the hexagonal Ti4AlSnC2(11-20) surface (P-6m2) (4.6 Å film) was studied in PBEsol, where its surface energy equals 2.47 J/m².
Within SevenNet-l3i5 (machine-learned potential), tetragonal InAl2As2Sb (I-4m2) is found to have a formation energy of -0.29 eV per atom.
In substituting for Ga in GaAl5 (P-6m2) (1 in 4) was studied in HSE06 (remark: doubtful: it includes the strain energy of another functional's geometry), where its substitution energy equals 0.49 eV.
Within SevenNet-0+D3(BJ) (machine-learned potential), rhombohedral Ga2Al2NP3 (R3m) is found to have a lowest optical phonon at the zone centre (negative if imaginary) of 68.26 cm⁻¹.
Within PBEsol, monoclinic MgY2HfO6 (P21/c) is found to have a volume of 12.0 Å³ per atom.
orthorhombic Ba3SrBi2S (Immm) was studied in PBEsol, where its volume equals 41.2 Å³ per atom.
trigonal Li2TiF6 (P-31m) was studied in SevenNet-0 (machine-learned potential), where its shear modulus (Hill average) equals 31.42 GPa, its Young's modulus (Hill average) equals 79.36 GPa, its elastic constant C11 equals 92.70 GPa, its elastic constant C12 equals 31.54 GPa, its elastic constant C13 equals 36.14 GPa and its elastic constant C33 equals 111.6 GPa.
Within PBEsol, the cubic TaRhCoZn(110) surface (F-43m) (4.2 Å film) is found to have a work function of 4.68 eV.
the trigonal FeCoNi2(11-20) surface (P-3m1) (6.2 Å film) was studied in optB88-vdW, where its work function equals 4.24 eV.
Within PET-OMat-S (machine-learned potential), a neutral N-on-Zn antisite in V2ZnN (P63/mmc) (32-atom cell, from the pure elements) is found to have a formation energy of 1.14 eV.
The (101) surface of Ru2ZnAl3 (P4/mmm) (8.7 Å film) was studied in HISS+SOC, where its calculated band gap equals 0.00 eV.
Within HSE06, monoclinic BaIr2Ga5 (C2/m) is found to have a calculated band gap of 0.00 eV.
Neutral vanadium on the ruthenium site in cubic TiV2Ru (F-43m) (32-atom cell) was studied in r²SCAN, where its mean outward shift of the defect site's first shell of neighbours equals 0.023 Å and its largest shift of a host atom equals 0.054 Å.
The (0001) surface of Au (R-3m) (7.1 Å film) was studied in r2SCAN+SOC, where its surface energy equals 0.87 J/m². Experiment gives Au (Fm-3m) a mean surface energy of 1.39 J/m² (at the melting point).
Ca4Ag2AuBi (R-3m) was studied in vdW-DF-cx, where its formation energy equals -0.60 eV per atom.
Within HISS, trigonal SnGe8Si3 (P3m1) is found to have a calculated widest gap near the Fermi level of 0.409 eV and a calculated gap between filled and empty levels of 0.409 eV.